Computed values

* CdAlAsS (space group Pca21): r2SCAN formation energy -0.75 eV per atom
* Lu₂AgCuO₄ (space group P-6m2): r2SCAN density 8.01 g/cm³, energy above competing phases 82 meV/atom, cohesive energy 5.83 eV/atom
* Sc₆NbTe₇I₇ (space group P321): r2SCAN+D4 volume 35.2 Å³ per atom
* PbHf7O15 (space group P21): r2SCAN mean surface energy of the equilibrium shape 0.75 J/m², share of the equilibrium shape on its main form of face 63 %, flatness of the equilibrium shape 3.19
* CdAs₂O₆ (space group P-31m), gap: G0W0, wavelength: 589, thickness: 500: r2SCAN+rVV10 with independent particles and G0W0's gap, at long wavelengths long-wave refractive index by independent particles 1.86, long-wave birefringence by independent particles 0.047
* Cu₂GaBTe₄ (space group I-42m): HSE06 with spin-orbit coupling computed band gap 0.22 eV
* MnAl₇Nb₈O₃₁F (space group Pm), element: Mn: r2SCAN field gradient Vzz at Mn 3.50 10²¹ V/m², asymmetry η of the gradient at Mn 0.73, quadrupole coupling of ⁵⁵Mn 27.93 MHz, frequency of ⁵⁵Mn's highest NQR line 7.73 MHz
* Co2CN (space group P-6m2): PBEsol density 7.61 g/cm³, energy above competing phases 561 meV/atom, states at Fermi level 0.89 per eV per atom
* MgH₂(0001) (space group P-3m1): r2SCAN+rVV10 surface energy 0.09 J/m²
* Mn₃Co₂₀B₆ (space group Fm-3m): r2SCAN volume 9.8 Å³ per atom
* Ca₃Al₇Si₅ (space group P31m): r2SCAN bulk modulus 62 GPa
* LiGaSe2 (space group Pmc21): r2SCAN+rVV10 shear modulus 18 GPa, Young's modulus 47 GPa
* Mg₂ZnF₆ (space group P4₂/mnm): HSE06 computed least direct gap 8.27 eV
* HfVO₃ (space group R-3): HSE06 volume 11.8 Å³ per atom
* TiNb₃S₆(0001) (space group P6₃/mcm): r2SCAN adsorption energy of H by r2SCAN -0.45 eV
* LiGeSeS (space group P-1): HSE06 formation energy -0.74 eV per atom